DFT results

* dried amorphous SiO2, with strained, exposed Si and 1.4 free OH per nm², surface Si atom (bonded to 3 O, and to O of the adsorbate; 1.0 Å below the adsorbate-free surface's top heavy atom) beside adsorbed atomic O, coverage 0.69 per nm²: r2SCAN+rVV10 (remark: one small patch, and a learned potential made the glass; the surface is metastable, as it has a lower form; a bond of the surface opens) minimum bond distance r_min(Si–O) 1.63 Å, longest Si–O bond length 1.64 Å, silicon–oxygen bond distance to the adsorbate 1.67 Å